Within RPBE, NiCuAl in F-43m is found to have a DOS near EF (about ±0.2 eV) of 0.581 states/eV per atom and a mean Fermi speed of 6.725 10⁵ m/s. Within PBE, Mn2AgAl in P4/mmm (magnetic ordering: ferromagnetic) is found to have a DOS near EF (about ±0.4 eV) of 0.788 states/eV per atom, a spin polarisation near the Fermi level of -34.91 % and a highest spin magnetic moment among all atomic sites of 2.697 μB. RbAlO2 in Fd-3m was studied in PET-OMat-S (machine-learned potential), where its bulk modulus B equals 89 GPa. Within PBE, HfSiC2 in P63mc is found to have a volume per atom of 13 A^3/atom. Within PBEsol, MgCo3O4 in P2/m (-2.4% uniaxial strain parallel to [010]) is found to have an a-axis lattice constant of 3.060 Å, a b-axis lattice constant of 2.794 Å, a c lattice constant of 8.312 Å, a theoretical density of 6.221 g/cm^3, an average nearest-neighbor distance ⟨dNN⟩ of 2.052 Å and a shortest center-to-vertex distance in the Mg coordination polyhedron of 2.072 Å. MoHg7 in Fm-3m was studied in PET-OMat-S (machine-learned potential), where its Hill shear modulus equals 16.66 GPa, its Hill-averaged Young's modulus equals 46.66 GPa, its C11 equals 98.16 GPa, its C12 equals 67.60 GPa, its C44 equals 17.65 GPa and its ν (Hill average) equals 0.400. Within GW (G0W0 from PBE), antifluorite Li2Se in Fm-3m (+1.5% biaxial strain parallel to (110), zero out-of-plane strain) is found to have a computed minimum direct band gap of 4.791 eV. Pt5B4 in P63/mmc was studied in PET-OMat-S (machine-learned potential), where its Hill shear modulus equals 36.87 GPa, its Hill-averaged Young's modulus equals 105.1 GPa, its C11 equals 325.8 GPa, its C12 equals 247.0 GPa, its C13 equals 225.9 GPa and its C33 equals 217.3 GPa. Within r2SCAN+D3(BJ), Sn2SSe3 in P-3m1 (P-3m1 configuration, 25% heteroatomic pairs) is found to have a total energy with respect to the P3m1-ordered phase of 0.155 meV per atom. Within WC, a sheet of Ge2SSe is found to have an IP of 4.5 eV. Within vdW-DF, La2CoHfO6 in P4/mmm (remark: doubtful) is found to have a highest spin magnetic moment among all atomic sites of 0.837 μB. ScGe2GaTe5 in P3m1 was studied in LDA, where its volume per atom equals 26 A^3/atom.